N dangling bond + H, backed by two Si, near the interface of Si₃N₄ on polar GaN faces, 5.3 Å deep in a-Si₃N₄ on Ga-face GaN (0001), interface 1 / HISS (remark: one site in one model; a lower structure may be missing; not checked against measurements) / reaction energy ΔE of passivation by atom exchange with H₂ molecules, for a Fermi level in the middle of the GaN band gap (ΔE < 0 if exothermic): -2.09 eV
o-hafnia (Pca2₁), defect pair of a Sc-for-Hf substitution and a Ta-for-Hf substitution, charge +1, spin 1/2, about C1 symmetry, nucleus: O with 3 Hf at 2.04 to 2.15 Å, 2.75 Å from the atom with the most spin / r2SCAN on HSE06 geometries (remark: the electron may be partly the host's own; in a test radical the isotropic part was over 25% off the all-electron value) / isotropic ¹⁷O hyperfine constant A_iso: -5.71 MHz / anisotropic ¹⁷O hyperfine coupling constant b (A∥ = a + 2b): -5.05 MHz
ZrCp(NMe2)3 adsorbed on bare bixbyite In2O3(111), coverage 0.56 per nm², intact / ωB97M-V//r2SCAN+rVV10 (remark: not checked against measurements) / energy of adsorption, negative when adsorption is favorable: -3.04 eV
divanadium nitride (P-31m), In diffusing by the vacancy mechanism, on the V sublattice, in a pair with one V vacancy / optB86b-vdW on r2SCAN geometries (remark: not checked against measurements; activation energies built on it missed their lab check) / activation energy for migration in the [001] direction: 3.14 eV / upper limit on the migration energy for diffusion in all three dimensions: 3.16 eV / highest saddle-point energy for solute jumps, relative to the most stable solute–vacancy pair: 3.11 eV
NiAl deposition by thermal ALD with successive exposures of aluminum-terminated NiAl(100) to Ni[MeC(NMe)2]2, AlCl₃ and H₂, doses: 10 Pa for 2 s then 100 Pa for 10 s then 100 Pa for 10 s, with 5 s purges, Me-amd: N,N'-dimethylacetamidinate / a mean-field microkinetic model on RPBE//rev-vdW-DF2 (worse than guessing on published processes) (remark: this model missed its lab check; growth from the precursor alone may be false; the precursor already loosens a ligand as it lands; the model has no sink for the precursor's carbon, so any that stays limits growth; unlimited, CVD-like growth from an endless supply of gas, off the film's composition; not yet steady) / net GPC (Al, 300 °C): 0.65 atoms/nm² / net GPC (Ni, 300 °C): 2700 atoms/nm² / net GPC (Al, 400 °C): 0.57 atoms/nm² / net GPC (Ni, 400 °C): 2300 atoms/nm²
gaseous Cr(CO)5(SMe2), name: pentacarbonyl(dimethyl sulfide)chromium / B2GP-PLYP-D3(BJ)//ωB97X-D3(BJ) (remark: not checked against measurements; the double hybrid and the other functionals disagree) / ionization energy without geometry relaxation: 8.41 eV / adiabatic ionisation potential (AIP): 8.34 eV
isolated W atom adsorbed on Ir(111) covered by two pseudomorphic Rh overlayers / transition-state theory on r2SCAN+rVV10 with PBEsol's prefactor (remark: not checked against measurements; the slab's magnetism may be an artefact; the added element's arrangement is assumed) / rate constant k_hop(25 °C) per path, easiest direction: 3800 s⁻¹ / rate constant k_hop(100 °C) per path, easiest direction: 230000 s⁻¹ / rate constant k_hop(250 °C) per path, easiest direction: 2.5e+07 s⁻¹ / rate constant k_hop(400 °C) per path, easiest direction: 3.3e+08 s⁻¹
Pt(111) (clean surface), ordered monolayer of the phosphonic acid C6H7O3P (R-PO(OH)2 → RPO3* + H2, R = phenyl), molecular coverage 4.28 nm⁻², 2 per periodic cell / rev-vdW-DF2 (remark: this kind of calculation missed its lab check; such tilts were far too large) / mean chain tilt from the substrate normal: 1 degrees
platinum dialuminide (Fm-3m), Ar bound to the Al vacancy, Ar coordination: 4 Pt + 6 Al / r2SCAN+rVV10 on rescaled r2SCAN geometries (remark: not checked against measurements; the lowest interstitial has a host atom off its site, which may take a high barrier to reach; in the undisturbed crystal it would dissolve less, bind to vacancies much more strongly and perhaps move faster) / binding energy of interstitial argon to the vacancy excluding ZPE (positive for attraction): 1.21 eV / zero-point-corrected vacancy binding energy E_bind of interstitial Ar (ZPE from r2SCAN, positive when binding is favorable): 1.20 eV
theta-aluminum oxide (C2/m), defect pair of a Ga-for-Al substitution and a Mg-for-Al substitution, charge 0, spin 1/2, on the Al site with 4 O at a mean 1.77 Å and the Al site with 6 O at a mean 1.93 Å, about C1 symmetry, nucleus: Al with 4 O at 1.73 to 1.82 Å, 1.82 Å from the atom with the most spin / r2SCAN on HSE06 geometries (remark: HSE06, which gave the structure, may spread the hole too far; the isotropic part lacks core polarization) / a_iso(²⁷Al): -18.8 MHz / ²⁷Al dipolar hyperfine coupling b (A∥ = a_iso + 2b): 0.72 MHz
outward diffusion of O at the Ni-terminated δ-Ni₂Si(100) surface, lattice parameters ordered b < a < c, 1.9 atoms nm⁻² O, O moving from its lowest-energy site at 0–2.15 Å depth up to its lowest-energy site on the surface / rev-vdW-DF2 + harmonic transition-state theory (remark: not checked against measurements; a whole plane shifted sideways, so it may depend on the slab's size) / log10 of the rate coefficient in 1/s at 200 °C: 10.8 / log10 of the rate coefficient in 1/s at 300 °C: 11.2 / log10 of the rate coefficient in 1/s at 400 °C: 11.5
hydroxylated α-cristobalite SiO₂(101) (single silanols, 4.9 OH/nm²), reaction O-TaCl3(OH)* + H2O → O-TaCl2(OH)2* + HCl (co-reactant's ligand exchange; following O-H* + TaCl5 → O-TaCl4* + HCl and then O-TaCl4* + H2O → O-TaCl3(OH)* + HCl; the grafted Ta is bonded to one O and one OH of the surface), calculated in a cell of 1.63 square nanometers / rev-vdW-DF2//r2SCAN+rVV10 (remark: not checked against measurements; includes a rearrangement of the surface) / binding energy of the reactant to the surface (negative if bound): -0.97 eV